ZnW4Ta5, thin (101)-oriented layer, about 13 Å thick ({510} on the underlying cubic axes) by HSE06 -> theoretical bandgap energy 0.00 eV
(11-20)-oriented alpha-MoB2 surface (P6/mmm), 4.5 Å film by r²SCAN+rVV10 -> theoretical bandgap energy 0.00 eV [experimental value: bulk MoB2 (hexagonal, P6/mmm): band gap = 0 eV (metallic, no gap)]
(11-20)-oriented ZnCuOS surface (P3m1), 10.0 Å film by LDA -> theoretical bandgap energy 0.00 eV
(11-20)-oriented In2ScN3 surface (P3m1), 7.0 Å film by PBEsol -> theoretical bandgap energy 0.92 eV